Relaxed structures from a DFT study of interstitial Hf at the Frank partial of interstitial type in Si (Fd-3m)

They can include metastable forms and reference structures, such as a clean host or a free molecule. Learned potentials proposed many of the starting structures, and made any amorphous part.

The defect in the dipole's cell (HfSi624, charge +2), relaxed in r2SCAN:
625
Lattice="20.0514 -20.3168 -0.0005 20.2121 20.3168 -0.0013 0 0 15.3992" pbc="T T T"
Si 25.359 -12.406 0.019
Si 18.645 -9.767 0.016
Si 14.14 -9.13 0
Si 20.891 -9.031 0.037
Si 14.144 -6.748 0.04
Si 28.005 3.164 0.023
Si 25.56 6.809 0.019
Si 18.801 9.017 0.036
Si 21.048 9.769 0.014
Si 14.34 12.389 0.02
Si 25.371 -10.065 0.055
Si 27.657 -9.545 0.099
Si 27.652 -7.167 0.112
Si 20.902 -6.686 0.076
Si 29.923 -6.618 0.119
Si 23.177 -6.022 0.095
Si 16.377 -5.889 0.065
Si 29.949 -4.235 0.144
Si 23.194 -3.659 0.134
Si 16.384 -3.513 0.115
Si 11.8 -2.807 0.118
Si 18.66 -2.739 0.125
Si 21.038 2.746 0.124
Si 23.317 3.533 0.107
Si 16.454 3.6 0.136
Si 23.333 5.915 0.059
Si 16.499 5.975 0.097
Si 9.78 6.551 0.13
Si 18.777 6.666 0.075
Si 12.046 7.128 0.117
Si 12.044 9.507 0.099
Si 14.325 10.046 0.057
Si 25.47 -2.998 0.151
Si 25.343 -0.612 0.242
Si 18.707 -0.368 0.189
Si 20.98 0.374 0.187
Si 14.168 2.89 0.165
Si 9.76 4.156 0.175
Si 14.175 0.471 0.277
Si 11.914 -0.295 0.424
Si 27.58 -0.028 0.369
Si 8.298 -1.336 1.471
Si 31.475 1.371 1.504
Si 6.01 -1.136 1.597
Si 35.851 -1.955 1.742
Si 33.735 -1.131 1.667
Si 5.952 1.125 1.655
Si 33.753 1.137 1.653
Si 3.841 1.952 1.74
Si 37.813 1.982 1.74
Si 22.084 18.348 1.734
Si 19.746 -19.15 1.755
Si 17.566 -15.994 1.839
Si 6.384 -4.761 1.839
Si 8.503 -3.63 1.839
Si 31.201 3.738 1.804
Si 33.347 4.817 1.841
Si 22.129 16.007 1.835
Si 19.936 19.156 1.754
Si 24.119 -16.066 1.87
Si 19.762 -15.206 1.857
Si 26.444 -13.261 1.943
Si 13.095 -13.169 1.865
Si 19.756 -12.876 1.898
Si 15.284 -12.218 1.888
Si 21.991 -12.155 1.919
Si 15.28 -9.86 1.924
Si 10.823 -9.544 1.888
Si 17.508 -9.017 1.946
Si 10.86 -7.17 1.887
Si 33.332 -4.748 1.901
Si 35.625 -4.257 1.872
Hf 28.878 1.529 1.919
Si 6.364 4.732 1.898
Si 28.864 7.273 1.867
Si 22.197 9.032 1.941
Si 28.894 9.644 1.889
Si 24.422 9.897 1.919
Si 17.708 12.149 1.919
Si 24.431 12.253 1.883
Si 19.94 12.88 1.896
Si 13.255 13.241 1.946
Si 26.613 13.231 1.863
Si 19.936 15.212 1.854
Si 28.743 -10.457 2.029
Si 22.007 -9.821 1.96
Si 24.284 -9.206 1.984
Si 31.008 -7.524 2.04
Si 24.296 -6.846 2.019
Si 17.518 -6.655 1.987
Si 26.581 -6.247 2.045
Si 12.984 -6.018 1.97
Si 19.779 -5.89 2.006
Si 12.968 -3.586 2.034
Si 19.805 -3.526 2.047
Si 15.229 -2.734 2.048
Si 24.483 2.735 2.026
Si 19.885 3.527 2.043
Si 26.72 3.696 1.989
Si 19.919 5.891 2.002
Si 26.738 6.123 1.954
Si 13.112 6.198 2.045
Si 22.18 6.669 1.98
Si 15.391 6.82 2.019
Si 8.697 7.483 2.04
Si 15.413 9.183 1.984
Si 17.687 9.814 1.959
Si 10.96 10.418 2.029
Si 26.595 -3.845 2.08
Si 28.91 -3.336 2.126
Si 22.092 -2.804 2.065
Si 22.107 -0.422 2.125
Si 17.57 0.42 2.121
Si 17.597 2.795 2.064
Si 10.794 3.151 2.134
Si 13.074 3.793 2.081
Si 15.304 -0.341 2.175
Si 24.375 0.329 2.168
Si 10.877 0.716 2.424
Si 28.914 -1.005 2.636
Si 8.825 -0.068 3.334
Si 30.906 0.061 3.425
Si 5.032 -1.925 3.544
Si 32.577 -1.61 3.603
Si 2.876 -1.159 3.649
Si 7.151 1.594 3.575
Si 34.677 1.962 3.603
Si 20.756 -18.345 3.685
Si 36.839 -1.148 3.672
Si 2.842 1.152 3.666
Si 36.824 1.166 3.66
Si 18.927 18.35 3.684
Si 20.834 -16.004 3.778
Si 23.051 -15.269 3.799
Si 16.483 -15.218 3.771
Si 23.08 -12.957 3.841
Si 16.441 -12.897 3.812
Si 18.654 -12.098 3.828
Si 11.966 -10.199 3.815
Si 9.708 -6.527 3.802
Si 5.179 -4.213 3.755
Si 9.726 -4.139 3.788
Si 32.247 -3.898 3.824
Si 7.447 3.877 3.82
Si 29.987 4.236 3.782
Si 34.522 4.252 3.766
Si 30.007 6.634 3.786
Si 32.146 7.755 3.797
Si 25.582 9.201 3.848
Si 27.739 10.272 3.816
Si 21.052 12.11 3.824
Si 27.784 12.634 3.795
Si 23.262 12.923 3.805
Si 16.617 12.951 3.842
Si 23.225 15.243 3.765
Si 16.646 15.265 3.8
Si 18.86 16.008 3.776
Si 25.36 -12.405 3.87
Si 25.373 -10.064 3.908
Si 18.652 -9.759 3.868
Si 14.128 -9.149 3.854
Si 20.9 -9.018 3.888
Si 14.138 -6.76 3.892
Si 20.918 -6.669 3.927
Si 23.198 -5.992 3.948
Si 16.372 -5.896 3.916
Si 23.325 3.526 3.948
Si 23.337 5.911 3.903
Si 16.499 5.976 3.947
Si 18.777 6.666 3.924
Si 25.564 6.809 3.884
Si 18.801 9.017 3.886
Si 21.048 9.769 3.864
Si 14.325 10.046 3.908
Si 14.34 12.389 3.873
Si 27.659 -9.543 3.952
Si 27.656 -7.164 3.971
Si 29.93 -6.616 3.992
Si 23.229 -3.618 3.986
Si 16.381 -3.517 3.966
Si 25.518 -2.928 4.017
Si 11.8 -2.806 3.969
Si 18.658 -2.742 3.977
Si 18.704 -0.37 4.04
Si 20.978 0.372 4.041
Si 21.041 2.744 3.968
Si 14.168 2.89 4.015
Si 27.887 2.992 3.978
Si 16.455 3.6 3.986
Si 9.76 4.157 4.025
Si 9.78 6.551 3.98
Si 12.046 7.129 3.968
Si 12.044 9.508 3.953
Si 29.945 -4.234 4.052
Si 25.504 -0.511 4.112
Si 14.175 0.471 4.127
Si 11.914 -0.295 4.274
Si 27.782 0.165 4.31
Si 8.295 -1.335 5.321
Si 6.007 -1.135 5.447
Si 31.42 1.369 5.387
Si 33.746 -1.115 5.544
Si 5.949 1.125 5.506
Si 33.701 1.146 5.493
Si 19.749 -19.15 5.609
Si 35.853 -1.955 5.601
Si 3.838 1.952 5.592
Si 37.816 1.981 5.599
Si 22.083 18.349 5.584
Si 19.935 19.156 5.606
Si 24.12 -16.066 5.721
Si 17.566 -15.994 5.692
Si 19.762 -15.204 5.707
Si 13.09 -13.188 5.722
Si 19.76 -12.874 5.749
Si 15.275 -12.222 5.74
Si 10.815 -9.559 5.741
Si 10.858 -7.181 5.735
Si 6.383 -4.759 5.69
Si 35.627 -4.255 5.723
Si 8.502 -3.629 5.689
Si 31.192 3.67 5.69
Si 6.364 4.732 5.748
Si 33.313 4.802 5.693
Si 28.847 7.226 5.735
Si 28.894 9.61 5.732
Si 24.43 12.254 5.734
Si 19.94 12.88 5.745
Si 26.61 13.234 5.715
Si 19.936 15.212 5.705
Si 22.128 16.008 5.684
Si 26.445 -13.261 5.794
Si 21.994 -12.15 5.769
Si 15.279 -9.865 5.776
Si 22.013 -9.815 5.81
Si 24.289 -9.195 5.834
Si 17.507 -9.017 5.796
Si 17.52 -6.656 5.837
Si 12.98 -6.024 5.82
Si 33.334 -4.743 5.756
Si 26.722 6.066 5.809
Si 22.183 6.666 5.828
Si 22.198 9.029 5.79
Si 15.414 9.183 5.835
Si 17.687 9.814 5.809
Si 24.421 9.898 5.771
Si 17.708 12.149 5.769
Si 13.255 13.245 5.798
Si 28.744 -10.456 5.881
Si 31.01 -7.526 5.903
Si 24.308 -6.832 5.87
Si 26.59 -6.222 5.895
Si 19.782 -5.887 5.856
Si 26.622 -3.814 5.934
Si 12.967 -3.59 5.884
Si 19.81 -3.524 5.896
Si 22.098 -2.798 5.914
Si 15.227 -2.736 5.898
Si 24.456 2.732 5.887
Si 17.6 2.795 5.912
Si 19.89 3.527 5.891
Si 26.699 3.623 5.92
Si 13.074 3.793 5.93
Si 19.92 5.89 5.851
Si 13.113 6.197 5.895
Si 15.392 6.82 5.869
Si 8.698 7.483 5.891
Si 10.962 10.417 5.885
Si 28.903 -3.182 5.992
Si 22.125 -0.421 5.965
Si 15.303 -0.342 6.025
Si 24.397 0.335 6.015
Si 17.568 0.419 5.971
Si 10.794 3.151 5.984
Si 28.832 -0.745 6.323
Si 10.877 0.717 6.273
Si 8.824 -0.067 7.183
Si 30.868 0.073 7.227
Si 5.028 -1.922 7.394
Si 7.15 1.594 7.425
Si 34.661 1.946 7.438
Si 20.753 -18.345 7.54
Si 32.538 -1.595 7.456
Si 2.871 -1.159 7.502
Si 36.841 -1.146 7.529
Si 2.839 1.152 7.518
Si 36.812 1.167 7.514
Si 18.927 18.35 7.537
Si 20.834 -16.004 7.627
Si 23.051 -15.268 7.648
Si 16.472 -15.223 7.619
Si 9.707 -6.531 7.65
Si 5.177 -4.21 7.604
Si 9.726 -4.142 7.636
Si 29.965 4.183 7.636
Si 34.514 4.238 7.609
Si 32.128 7.735 7.646
Si 27.786 12.624 7.639
Si 23.222 15.246 7.614
Si 18.86 16.008 7.626
Si 23.082 -12.955 7.691
Si 16.438 -12.902 7.659
Si 25.362 -12.402 7.719
Si 18.651 -12.099 7.676
Si 11.96 -10.218 7.666
Si 18.653 -9.759 7.717
Si 14.121 -9.157 7.702
Si 20.902 -9.014 7.737
Si 14.136 -6.766 7.741
Si 32.247 -3.884 7.675
Si 7.447 3.877 7.67
Si 29.995 6.574 7.651
Si 25.562 6.795 7.735
Si 18.801 9.016 7.736
Si 25.582 9.189 7.694
Si 21.048 9.767 7.712
Si 27.741 10.259 7.66
Si 21.051 12.109 7.673
Si 14.341 12.391 7.724
Si 23.259 12.927 7.653
Si 16.618 12.951 7.693
Si 16.646 15.265 7.652
Si 25.375 -10.06 7.757
Si 27.661 -9.536 7.8
Si 27.657 -7.154 7.817
Si 20.923 -6.664 7.776
Si 29.921 -6.58 7.833
Si 23.202 -5.98 7.796
Si 16.371 -5.898 7.765
Si 23.241 -3.605 7.836
Si 16.381 -3.519 7.815
Si 11.799 -2.808 7.818
Si 18.659 -2.742 7.824
Si 21.038 2.745 7.821
Si 27.911 2.819 7.821
Si 23.315 3.528 7.812
Si 16.456 3.6 7.835
Si 23.332 5.91 7.757
Si 16.499 5.975 7.796
Si 9.781 6.55 7.83
Si 18.778 6.666 7.773
Si 12.047 7.127 7.818
Si 12.046 9.504 7.804
Si 14.326 10.047 7.758
Si 29.938 -4.182 7.881
Si 25.528 -2.899 7.863
Si 18.71 -0.37 7.885
Si 20.987 0.372 7.883
Si 14.169 2.889 7.864
Si 9.76 4.156 7.875
Si 25.519 -0.476 7.974
Si 14.173 0.47 7.976
Si 11.913 -0.295 8.123
Si 27.775 0.298 8.145
Si 8.297 -1.335 9.168
Si 31.38 1.359 9.212
Si 6.009 -1.135 9.296
Si 33.667 1.147 9.33
Si 33.731 -1.115 9.387
Si 5.95 1.125 9.356
Si 3.839 1.952 9.443
Si 22.079 18.348 9.437
Si 19.74 -19.15 9.462
Si 17.565 -15.996 9.537
Si 6.383 -4.759 9.535
Si 8.502 -3.629 9.537
Si 35.839 -1.951 9.454
Si 37.806 1.979 9.452
Si 31.195 3.663 9.535
Si 33.311 4.795 9.54
Si 22.128 16.008 9.535
Si 19.93 19.156 9.461
Si 24.119 -16.066 9.57
Si 19.76 -15.205 9.555
Si 26.445 -13.261 9.643
Si 13.089 -13.195 9.565
Si 19.76 -12.875 9.596
Si 15.272 -12.224 9.586
Si 21.994 -12.15 9.618
Si 15.278 -9.868 9.623
Si 10.811 -9.56 9.587
Si 17.506 -9.017 9.644
Si 10.857 -7.183 9.583
Si 33.332 -4.74 9.602
Si 35.625 -4.252 9.572
Si 6.364 4.732 9.598
Si 28.84 7.23 9.58
Si 22.196 9.03 9.64
Si 28.889 9.609 9.583
Si 24.418 9.901 9.611
Si 17.708 12.149 9.62
Si 24.429 12.256 9.578
Si 19.94 12.88 9.596
Si 13.254 13.25 9.647
Si 26.611 13.234 9.557
Si 19.936 15.212 9.555
Si 28.744 -10.456 9.727
Si 22.013 -9.815 9.658
Si 24.289 -9.193 9.682
Si 31.007 -7.518 9.736
Si 24.307 -6.83 9.717
Si 17.519 -6.657 9.685
Si 26.588 -6.218 9.742
Si 12.979 -6.025 9.668
Si 19.782 -5.886 9.703
Si 12.966 -3.591 9.732
Si 19.809 -3.524 9.745
Si 15.227 -2.737 9.746
Si 24.472 2.743 9.743
Si 19.887 3.526 9.743
Si 26.728 3.615 9.724
Si 19.919 5.89 9.701
Si 26.723 6.058 9.661
Si 13.114 6.195 9.745
Si 22.18 6.667 9.68
Si 15.392 6.821 9.719
Si 8.698 7.483 9.739
Si 15.414 9.184 9.685
Si 17.688 9.814 9.659
Si 10.96 10.423 9.728
Si 26.622 -3.81 9.776
Si 28.899 -3.166 9.835
Si 22.097 -2.796 9.761
Si 22.118 -0.419 9.817
Si 17.567 0.419 9.816
Si 17.598 2.794 9.763
Si 10.795 3.151 9.834
Si 13.075 3.792 9.78
Si 15.302 -0.343 9.872
Si 24.383 0.346 9.863
Si 28.813 -0.72 10.145
Si 10.878 0.716 10.123
Si 8.826 -0.069 11.032
Si 30.847 0.088 11.078
Si 5.033 -1.926 11.243
Si 32.516 -1.585 11.301
Si 2.877 -1.16 11.349
Si 7.152 1.594 11.274
Si 34.631 1.942 11.281
Si 20.753 -18.346 11.389
Si 36.825 -1.146 11.383
Si 2.84 1.151 11.368
Si 36.788 1.167 11.363
Si 18.915 18.351 11.392
Si 20.832 -16.005 11.476
Si 23.049 -15.269 11.497
Si 16.475 -15.224 11.465
Si 23.08 -12.957 11.539
Si 16.441 -12.902 11.504
Si 18.652 -12.099 11.523
Si 11.96 -10.215 11.511
Si 14.122 -9.155 11.549
Si 9.707 -6.525 11.496
Si 5.18 -4.215 11.453
Si 9.727 -4.138 11.484
Si 32.247 -3.879 11.522
Si 7.447 3.877 11.519
Si 29.97 4.19 11.476
Si 34.519 4.238 11.451
Si 29.997 6.582 11.49
Si 32.131 7.739 11.488
Si 25.577 9.206 11.537
Si 27.736 10.277 11.501
Si 21.052 12.109 11.523
Si 27.784 12.636 11.486
Si 23.262 12.922 11.503
Si 16.616 12.953 11.543
Si 23.225 15.243 11.464
Si 16.644 15.268 11.5
Si 18.858 16.008 11.476
Si 25.36 -12.405 11.567
Si 25.373 -10.063 11.604
Si 18.653 -9.76 11.565
Si 27.659 -9.541 11.648
Si 20.901 -9.016 11.585
Si 14.135 -6.765 11.588
Si 20.92 -6.667 11.624
Si 23.199 -5.985 11.644
Si 16.369 -5.898 11.613
Si 23.332 5.913 11.609
Si 16.499 5.975 11.646
Si 18.778 6.665 11.624
Si 25.554 6.82 11.567
Si 18.802 9.016 11.586
Si 12.044 9.506 11.647
Si 21.048 9.768 11.563
Si 14.325 10.048 11.608
Si 14.339 12.392 11.572
Si 27.654 -7.162 11.66
Si 29.92 -6.593 11.671
Si 29.941 -4.202 11.704
Si 23.235 -3.61 11.683
Si 16.379 -3.52 11.664
Si 25.521 -2.908 11.705
Si 11.8 -2.806 11.666
Si 18.656 -2.743 11.672
Si 18.7 -0.371 11.733
Si 20.97 0.373 11.727
Si 21.039 2.746 11.673
Si 27.906 2.834 11.656
Si 14.169 2.889 11.714
Si 23.32 3.529 11.662
Si 16.455 3.6 11.686
Si 9.76 4.156 11.724
Si 9.781 6.551 11.679
Si 12.046 7.128 11.665
Si 25.502 -0.486 11.812
Si 14.176 0.47 11.826
Si 11.915 -0.295 11.973
Si 27.749 0.299 11.98
Si 8.298 -1.336 13.02
Si 6.01 -1.136 13.146
Si 31.345 1.377 13.083
Si 33.697 -1.11 13.24
Si 5.952 1.124 13.205
Si 33.634 1.152 13.181
Si 19.738 -19.151 13.309
Si 35.814 -1.945 13.308
Si 3.842 1.952 13.291
Si 37.801 1.98 13.293
Si 22.086 18.347 13.283
Si 19.938 19.156 13.304
Si 24.119 -16.066 13.419
Si 17.563 -15.995 13.386
Si 19.759 -15.207 13.405
Si 13.1 -13.181 13.405
Si 19.757 -12.877 13.445
Si 15.281 -12.219 13.431
Si 10.814 -9.548 13.431
Si 10.857 -7.174 13.43
Si 6.385 -4.76 13.388
Si 33.331 -4.738 13.448
Si 35.623 -4.25 13.421
Si 8.503 -3.63 13.387
Si 31.205 3.698 13.378
Si 6.364 4.732 13.447
Si 33.324 4.809 13.379
Si 28.843 7.261 13.411
Si 28.886 9.632 13.422
Si 24.431 12.255 13.432
Si 19.941 12.88 13.445
Si 26.612 13.233 13.41
Si 19.936 15.211 13.404
Si 22.129 16.007 13.384
Si 26.444 -13.261 13.492
Si 21.991 -12.154 13.467
Si 15.281 -9.862 13.47
Si 22.008 -9.82 13.507
Si 24.285 -9.202 13.53
Si 17.508 -9.017 13.492
Si 17.517 -6.656 13.533
Si 12.981 -6.02 13.516
Si 26.714 3.674 13.525
Si 26.715 6.098 13.487
Si 22.18 6.669 13.529
Si 22.197 9.032 13.491
Si 15.414 9.183 13.533
Si 17.687 9.814 13.508
Si 24.421 9.899 13.464
Si 17.708 12.149 13.468
Si 13.252 13.249 13.497
Si 28.743 -10.457 13.576
Si 31.007 -7.527 13.578
Si 24.299 -6.842 13.565
Si 26.583 -6.238 13.588
Si 19.778 -5.89 13.552
Si 26.608 -3.834 13.614
Si 12.967 -3.587 13.582
Si 19.803 -3.527 13.593
Si 22.089 -2.805 13.609
Si 15.229 -2.735 13.596
Si 24.474 2.739 13.599
Si 17.598 2.795 13.614
Si 19.887 3.527 13.593
Si 13.074 3.793 13.63
Si 19.919 5.891 13.552
Si 13.113 6.197 13.594
Si 15.392 6.82 13.568
Si 8.697 7.482 13.589
Si 10.961 10.416 13.574
Si 28.902 -3.233 13.658
Si 22.093 -0.424 13.659
Si 15.304 -0.342 13.724
Si 24.351 0.332 13.687
Si 17.569 0.42 13.669
Si 10.794 3.151 13.683
Si 28.781 -0.816 13.953
Si 10.878 0.716 13.973
Si 8.826 -0.069 14.883
Si 30.776 0.069 14.926
Si 5.033 -1.925 15.093
Si 7.153 1.593 15.124
Si 34.641 1.953 15.109
Si 20.756 -18.345 15.233
Si 32.489 -1.582 15.165
Si 2.877 -1.16 15.199
Si 36.841 -1.146 15.217
Si 2.842 1.152 15.215
Si 36.798 1.168 15.211
Si 18.928 18.35 15.232
Si 20.833 -16.005 15.326
Si 23.05 -15.269 15.347
Si 16.478 -15.223 15.319
Si 9.709 -6.528 15.348
Si 5.18 -4.213 15.304
Si 9.727 -4.139 15.336
Si 34.519 4.245 15.297
Si 30.034 4.397 15.297
Si 30.055 6.732 15.325
Si 32.181 7.809 15.333
Si 27.785 12.633 15.34
Si 23.225 15.244 15.314
Si 16.644 15.267 15.347
Si 18.859 16.008 15.325
Si 23.079 -12.957 15.39
Si 16.436 -12.902 15.355
Si 18.648 -12.105 15.375
Si 11.983 -10.165 15.359
Si 32.249 -3.885 15.376
Si 7.447 3.877 15.369
Si 25.582 9.201 15.394
Si 27.741 10.27 15.356
Si 21.052 12.11 15.373
Si 23.262 12.923 15.354
Si 16.617 12.952 15.391
